Within LAK on r2SCAN geometries, an O atom (bonded to 3 Ga; 3.94 Å from the defect) at interstitial H (charge -1; as a hydroxyl; nearest metals In at 2.6 Å, In at 2.7 Å, Ga at 2.8 Å, In at 2.8 Å and In at 3.0 Å) in melt-quenched amorphous InGaZnO$_4$ (quench rate 270 K/ps) (remark: such values missed their lab check; a learned potential made the glass; metals trap two of the electrons, and in HSE06 such forms are almost never as stable as charge +1; includes a lasting rearrangement of the glass) is found to have a ¹⁷O quadrupole coupling C_Q (eQV_zz/h) of 5.16 MHz.